DFT results

| compound | space group | system | theory | remark | result | lab value |
|---|---|---|---|---|---|---|
| C2H2 on Mo/N-terminated β-Mo2N(001) | - | - | detailed balance with unit sticking on optB88-vdW//rev-vdW-DF2 | the same calculation in rev-vdW-DF2 missed its lab check on binding energies | log10 of the desorption rate constant in s⁻¹ at 200 °C -11.6; log10 of the desorption rate constant in s⁻¹ at 300 °C -6.7; log10 of the desorption rate constant in s⁻¹ at 400 °C -3.3 | - |
| elementary step SiI2OH* + * → SiIOH* + I* on tetragonal MoSi2(112) with Si termination | - | - | optB88-vdW//rev-vdW-DF2 | the same calculation in rev-vdW-DF2 missed its lab check | activation energy (Ea) relative to the adsorbed reactant state 0.10 eV | - |
| sigma-9 (221)[1-10] symmetric tilt grain boundary in bcc Mo containing In | - | solute at its minimum-energy site, area per solute 0.89 nm² | r2SCAN meta-GGA | - | minimum In-Mo distance from the solute 2.84 Å; net Bader charge of the In solute 0.13 e; Voronoi polyhedral volume of the In solute atom 19.9 Å3 | - |
| amorphous TiO2 film surface with an areal OH density of 4.1/nm² | - | reaction [C5H6N]* + Ru(tmm)(CO)3 → [C5H6N]Ru(tmm)(CO)2* + CO (Ru(tmm)(CO)3 = tricarbonyl(trimethylenemethane)ruthenium) at a full inhibitor layer of pyridine (bound by pyridine + H* → C5H6N*; 1.4 per nm²), A = 1.46 nm² per cell | HSE06-D3(BJ)//r2SCAN+rVV10 | not checked against measurements; a product has no bond to the surface, and might desorb; one patch of a glass that a learned potential made; other bonds change too; the reference layer relaxed to a lower form | energy change of reaction from isolated reactants to adsorbed products 0.94 eV; reaction energy including product desorption, relative to the separated reactants 1.15 eV | - |
| clean Cu(111) | - | reaction Ru(EtCp)2 → C14H17Ru* + H* (by C-H scission; Ru(EtCp)2 = bis(ethylcyclopentadienyl)ruthenium) at a full inhibitor layer of acetylacetone (enol) (bound by Hacac → C5H7O2* + ½ H2; 2.7 per nm²), A = 1.48 nm² per cell | rev-vdW-DF2//r2SCAN+rVV10 | not checked against measurements; an unconfirmed saddle; the inhibitors move aside, over an unknown barrier | TS energy relative to separated reactants 1.38 eV; activation energy from the adsorbed state 1.99 eV; change in transition-state energy on inhibition, inhibited minus uninhibited, most favourable site on each surface 1.04 eV | - |
| BaTiO3 crystallized in a perovskite lattice | - | (111) film at 0% biaxial strain, space group Cm, pseudocubic axes a ≤ b ≤ c, single domain at 0 K and fixed strain | r2SCAN+rVV10 with PBEsol's Born charges and ε∞ | this method missed its lab check; functionals give different space groups; the cell is polar, so this may be a frozen ferroelectric's response | mean static relative permittivity 50.5; static dielectric constant perpendicular to the film 58.7; static dielectric constant ε0 in the a direction 59.6; εb(0) 45.9; static k value in the c direction 46.2 | - |
| threefold-coordinated C atom (Si_3≡C•) near the interface of SiO2 on polar 4H-SiC faces | - | 0.8 Å into the 4H-SiC from interface 2, the C face, (000-1), of 4H-SiC against SiO2, total charge 0, reaction: C-H → bare C + H in a nearby bond | r2SCAN meta-GGA | one path at one site in one model; only H's modes are counted; the same calculation in HSE06 missed its lab check | vibrational zero-point term in the forward activation barrier for ¹H -0.136 eV; change in forward barrier height due to zero-point energy, deuterated -0.096 eV; zero-point vibrational energy correction to the reverse activation barrier, ordinary hydrogen (¹H) -0.125 eV; zero-point correction to the reverse barrier with deuterium -0.088 eV; ZPE correction to ΔE_rxn with ordinary hydrogen (protium) -0.012 eV; ZPE correction to ΔE_rxn with D in place of H -0.008 eV | - |
| gas-phase dissociative ionization e⁻ + SiCpMe → SiCp⁺ + CH3 + 2 e⁻ | - | - | ωB97M-V//ωB97X-D3(BJ) | not checked against measurements | thermodynamic threshold (T = 0 K) 7.79 eV | - |
| the reactant complex of the gas-phase oxidative addition RhCp(CO) + CH3OH → RhH(CH3O)Cp(CO) | - | singlet | ωB97X-D3(BJ) | - | ΔS with respect to the free reactants at 298 K and 1 bar -159.9 J/(mol K); net Hirshfeld charge on the first reactant moiety -0.18 e | - |
| amorphous SiO2 (OH/Si = 1/6, modeled as Si36O75H6) | - | one CO2 molecule | rev-vdW-DF2 on r2SCAN+rVV10 geometries | not checked against measurements; the glass is a bond-switching model; in some cells a lower path may be missing | median permeation activation energy EP (5 cells, maximum along the most favorable pathway through the glass, measured from the free gas) 0.56 eV; diffusion energy barrier ΔE_diff (top of the easiest pathway through the glass, with the lowest-energy site as zero), median value for 5 cells 0.93 eV | - |
| BSG dielectric containing four boron atoms per 15 silicon atoms (represented by Si30B8O72) | - | reaction Si-O + HF → Si-F + H-O of one molecule with one Si-O bond, one typical bond, r = 1.61 Å, θ(Si–O–Si) = 148°, nearest neighbors of attacked Si: 4 O, of leaving O: 2 Si | r2SCAN+rVV10 | this method missed its lab check on reaction energies; the glass is a bond-switching model | product-state energy with the free molecule plus empty glass as the zero of energy (negative = more stable) 0.17 eV | - |
| the aqueous cleavage of the Si-O bond of Si(CH3)3-OSiH3 (a cluster model of a low-k organosilicate) by HF2⁻ | - | 3 further explicit waters, etchant at 1 mol/L, associative path | ωB97M-V/C-PCM//B3LYP-D4 | this method missed its lab check; the change with temperature is unreliable | log₁₀(k_TST/s⁻¹) per bond (80 °C, [etchant] = 1 M) -2.2 | - |
| a-Si3N4 slab terminated by NH2 (4.3 nm⁻²) and NH (4.3 nm⁻²) | - | reaction N-H* + Ru(dmpd)2 → N-Ru(dmpd)* + Hdmpd (Ru(dmpd)2 = bis(2,4-dimethylpentadienyl)ruthenium) at a full inhibitor layer of acetylacetone (enol) (bound by Hacac + NH2* → C5H7O2* + NH3; 3.4 per nm²), less one molecule per cell,, surface cell area 1.16 nm², p = 10 Pa | transition-state theory on rev-vdW-DF2//r2SCAN+rVV10 | not checked against measurements; a higher saddle may lie on the way; its edge-sharing tetrahedra may be unusually reactive; one patch of a glass that a learned potential made; the slab has a lower form; with estimated vibrations | log₁₀ of the net reaction rate per surface site (s⁻¹) at 150 °C, side reactions ignored -27.1; log₁₀ of the net reaction rate per surface site (s⁻¹) at 250 °C, side reactions ignored -22.1; log₁₀ of the net reaction rate per surface site (s⁻¹) at 350 °C, side reactions ignored -18.7 | - |
| initially bare Si(111), with adatoms and rest atoms (2×2), after adsorbing 3.9 H per nm² | - | reaction H(g) → H(surface), 1.53 nm² cell | rev-vdW-DF2//r2SCAN+rVV10 | r2SCAN+rVV10 missed its lab check on metals | ΔEr averaged over coverage from 0 to this value -3.19 eV | - |
| amorphous HfO2 film surface with an areal OH density of 6.7/nm² | - | reaction C4H7O2* + H* → C3H8 + CO2* at a full inhibitor layer of butanoic acid (bound by nPrCOOH + OH* → C4H7O2* + H2O; 5.0 per nm²), A = 1.19 nm² per cell | transition-state theory on r2SCAN+rVV10 | this method missed its lab check on layers' densities and losses; a product that is written as adsorbed lies loose; one patch of a glass that a learned potential made; other bonds change too; the loss may only thin the layer; with estimated vibrations | log₁₀ of the net reaction rate per surface site (s⁻¹) at 150 °C, side reactions ignored -22.1; log₁₀ of the net reaction rate per surface site (s⁻¹) at 250 °C, side reactions ignored -15.3; log₁₀ of the net reaction rate per surface site (s⁻¹) at 350 °C, side reactions ignored -10.7; log₁₀ of the net reaction rate per surface site (s⁻¹) at 450 °C, side reactions ignored -7.4 | - |
| skutterudite Ge12LaPt4 | - | r²SCAN geometry | LAK + Boltzmann transport with a constant relaxation time | the same calculation in r2SCAN missed its lab check on Hall coefficients for a constant mean free path | ordinary low-field Hall coefficient RH at 295 K (negative for electrons) 1.57 ×10⁻¹⁰ m³/C | - |
| formation of [Pb(C3H4N2)(OH)(H2O)2]⁺ from [Pb(H2O)6]²⁺ and C3H3N2⁻ with release of 3 H2O in aqueous solution | - | ligand, in any protonation state: imidazole | r2SCAN-D4/SMD//B3LYP-D4 with no outer waters | the same calculation in ωB97M-V/SMD missed its lab check; the method's mean absolute error on like measurements is 8.8 log units | common logarithm of the equilibrium binding constant at 25 °C 14.4 | - |
| the aqueous cleavage of the Sn-O bond of Sn(CH3)(OH)2-OSn(OH)2CH3 (a cluster model of a tin-oxo resist) by F⁻ | - | 3 further explicit waters, etchant at 1 mol/L, a path on which the metal first binds the new group | ωB97M-V/C-PCM//B3LYP-D4 | this method missed its lab check; the metal has fewer neighbors than in many solids, so may react far more easily than its film; the metal may hold too few waters; ωB97M-V's barriers on metals are below measured ones; forms with a further bridge, which can be much lower, were left out | Δ‡G at 25 °C (greatest increase from the reactants or any preceding local minimum) 42.2 kJ mol⁻¹; log₁₀(k_TST/s⁻¹) per bond (25 °C, [etchant] = 1 M) 5.4 | - |
| clean (010) face of orthorhombic NiSi (Pnma, shortest axis b) | - | C atom (bonded to H and 2 C, and to Ni of the surface) of intact adsorbed thiophene, coverage = 0.89/nm2 | PBEsol ΔSCF on r2SCAN+rVV10 geometries | its lab check passed, but had no case like this; the thin slab distorts; the surface is metastable, as it has a lower form | C 1s binding energy (referenced to the Fermi level, calibrated to one measured line) 284.72 eV | - |
| ZrSiO4 glass | - | reaction Zr-O + H2O → Zr-OH + H-O of one molecule with one Zr-O bond, minimum from a search over such bonds | r2SCAN+rVV10 | this method missed its lab check on reaction energies; a learned potential made the glass; the search is unsure in glasses with a metal; the attacked bond doesn't fully break | product-state energy with the free molecule plus empty glass as the zero of energy (negative = more stable) -1.56 eV | - |
| aqueous cleavage of the Zr-O bond of Zr(OH)3-OSi(OH)3 (a cluster model of a silicate of Zr) by water | - | hydrolysis in pure water, 3 additional explicit water molecules | r2SCAN-D4/SMD//B3LYP-D4 | this method missed its lab check; includes the metal's uptake of water; the metal may hold too few waters; forms with a further bridge, which can be much lower, were left out | relative Gibbs energy of the pre-reactive complex (25 °C, separated reactants as zero) -40.7 kJ mol⁻¹; ΔG‡ (Zr–O cleavage, 25 °C, vs. separated reactants) 5.6 kJ mol⁻¹; Gibbs energy ΔG of the post-reactive complex relative to the reactants at infinite separation (25 °C) -20.2 kJ mol⁻¹ | - |
| thiophene adsorbed on amorphous Al2O3 with 7.2 OH per nm² | - | adsorbed without dissociation, 0.90/nm² | ωB97M-V//r2SCAN+rVV10 | not checked against measurements; one small patch, and a learned potential made the glass; the surface is metastable, as it has a lower form; a bond of the surface opens | electronic adsorption energy ΔE_ads, exothermic negative -0.77 eV | - |
| Pb | Fm-3m | (100) surface, unreconstructed | RPBE on rescaled PBEsol geometries | not checked against measurements | surface energy 0.24 J m-2 | Pb (fcc, Fm-3m): mean surface energy 0.6 J/m² |
| low-density amorphous InGaZnO4 (5.53 g/cm³) | - | Zn atom (with a share of the trapped electrons; neighbours O at 1.95 Å; H at 1.67 Å; nearest metal In at 2.56 Å; 1.22 Å from the defect) at an O vacancy holding one H (charge -1; as H on metal; the missing O was bonded to 1 In and 2 Zn; nearest metals Zn at 1.2 Å, In at 1.9 Å, Zn at 2.1 Å, Ga at 3.1 Å and Zn at 3.7 Å) | r2SCAN ΔSCF | not checked against measurements; a learned potential made the glass; metals trap two of the electrons, and in HSE06 such forms are almost never as stable as charge +1; includes a lasting rearrangement of the glass; without the cell's charged background, about 0.2 eV higher per unit of positive charge | Zn 2p core-level binding energy shift relative to the Zn average in the defect-free film 0.66 eV | - |